Compound & Space group & System & Theory & Remark & Result \\
\hline
cubic Al3GaP4 & P-43m & Sr_{Al} defect, ordered alloy & r2SCAN with HSE06 band edges + a polaron self-interaction correction & a charge may not be stable; this method missed its lab check on levels & E_ZPL (electron capture, initial charge 0) 1.47 eV; relaxation energy E_rel (electron capture, initial charge 0) 0.22 eV; mean phonon energy ħω for electron capture at q = 0 32 meV; Huang–Rhys factor (lower bound) for electron capture in the 0 charge state 7.0; configuration-coordinate crossing-point barrier for electron capture by the 0 charge state 1.74 eV; PL FWHM (300 K, electron capture, initial charge 0) 0.27 eV \\
zircon-type ZrSiO4 & - & Au_{Zr} defect & r2SCAN with HSE06 band edges & - & E_ZPL (electron capture, initial charge -1) 3.61 eV; relaxation energy E_rel (electron capture, initial charge -1) 1.02 eV; mean phonon energy ħω for electron capture at q = -1 86 meV; Huang–Rhys factor (lower bound) for electron capture in the -1 charge state 11.9; configuration-coordinate crossing-point barrier for electron capture by the -1 charge state 1.63 eV; PL FWHM (300 K, electron capture, initial charge -1) 0.72 eV \\
3R-molybdenum(IV) sulfide & - & Cr_{Mo} defect & DD-RSH-CAM & this method missed its lab check on levels & zero-phonon line energy E_ZPL for capture of a hole by the defect with charge -1 0.67 eV; relaxation energy E_rel (hole capture, initial charge -1) 0.12 eV; mean phonon energy ħω for hole capture at q = -1 26 meV; Huang–Rhys factor (lower bound) for hole capture in the -1 charge state 4.7; classical nonradiative hole-trapping barrier (defect charge -1 before capture) 0.61 eV; PL peak position for radiative hole capture by the -1 charge state 0.55 eV \\
wurtzite cadmium(II) selenide & - & Pt_{Cd} defect & r2SCAN+rVV10 with HSE06 band edges & - & E_ZPL (electron capture, initial charge +1) 0.95 eV; relaxation energy E_rel (electron capture, initial charge +1) 0.28 eV; mean phonon energy ħω for electron capture at q = +1 16 meV; Huang–Rhys factor (lower bound) for electron capture in the +1 charge state 17.0; configuration-coordinate crossing-point barrier for electron capture by the +1 charge state 0.41 eV; PL FWHM (300 K, electron capture, initial charge +1) 0.29 eV \\